According to r²SCAN ΔSCF, an O atom (of a hydroxyl; neighbours In at 2.06 Å (which has 5 O), In at 2.10 Å (6 O); H at 0.988 Å; 0.99 Å from the defect) at interstitial H (charge +1; as a hydroxyl; nearest metals In at 2.6 Å, In at 2.6 Å, Ga at 2.8 Å, Zn at 3.1 Å and In at 3.1 Å) in InGaZnO4 (amorphous, low density, 5.53 g/cm³) (remark: a learned potential made the glass; includes a lasting rearrangement of the glass; without the cell's charged background, about 0.2 eV higher per unit of positive charge) has a ΔE_B(O 1s) with respect to the pristine-film O average of 1.16 eV.